Computed values

Task: estimate the r2SCAN+rVV10 result for the removal of one surface atom as Cu(g) on initially bare Cu(111), after adsorbing 6.1 I per nm² (0.66 nm² cell) (remark: not checked against measurements; an upper bound).
Answer: removal energy (at the easiest site found, with any ligands taken from the surface) 4.75 eV

Task: estimate the r2SCAN-D4//ωB97X-D3(BJ) result for the gas-phase ion-pair formation e⁻ + GaH2(NMe2) → GaH(NMe2)⁺ + H⁻ + e⁻ (remark: not checked against measurements).
Answer: thermochemical threshold energy at 0 K 9.37 eV

Task: estimate the PBE0-D3(BJ)//ωB97X-D3(BJ) result for the gas-phase reaction HfI4 + Si(OH)3(Si(OH)3) → Hf(Si(OH)3)I3 + SiI(OH)3 (second reactant: a molecular model of an oxygen vacancy, which is an Si-Si bond; surface modeled: silica) (remark: not checked against measurements; the saddle lies below the separated products; another of the model's groups binds in the highest saddle, which may lie too low).
Answer: activation enthalpy at 298 K (from separated reactants, singlet path) 54.4 kJ/mol

Q: What does DD-r2SCAN give for Ni on the Al site in wurtzite AlN (net magnetization 2 μB (q = -1), 1 μB (q = -2))?
A: The transition level above valence band (-1/-2) is 5.64 eV and the transition level below conduction band (-1/-2) is 1.01 eV.

Q: What does rev-vdW-DF2 give for a single Ni atom adsorbed on clean orthorhombic NiSi(010) (Pnma axes, b shortest) (remark: the same calculation in r2SCAN+rVV10 missed its lab check on metal adatoms; the program warned about an electronic state; the thin slab distorts; the surface is metastable, as it has a lower form)?
A: The adsorption energy from the free atom (negative if bound) is -5.421 eV.

Q: What does HSE06 on r2SCAN+rVV10 geometries give for polar orthorhombic (Pca21) HfO2 with Ca on 3.12% of the cation sites and compensating vacancies on 1.56% of the O sites ((001) film at -1% biaxial strain, one quasi-random Hf31CaO63 cell, uniform polarization reversal with the polar and spacer layers swapping roles) (remark: not checked against measurements)?
A: The switching barrier is 72.8 meV per formula unit.

Task: estimate the r2SCAN+rVV10 on rescaled r2SCAN geometries result for N at a vacancy trap on the Cu sublattice of tetragonal CuAl₂ [#140] (N uptake from NH₃ with H₂ evolution, at a site bordered by 4 Al, counting the cost of creating the vacancy by moving one Cu to its elemental phase) (remark: not checked against measurements).
Answer: solution energy (without zero-point energy) 0.36 eV and solution energy (with zero-point energy from r2SCAN) -0.05 eV

Q: What does RPBE give for the Σ = 25 (430) symmetric tilt boundary with a [001] tilt axis in fcc Al (remark: the same calculation in r2SCAN missed its lab check)?
A: The grain boundary energy is 0.399 J/m².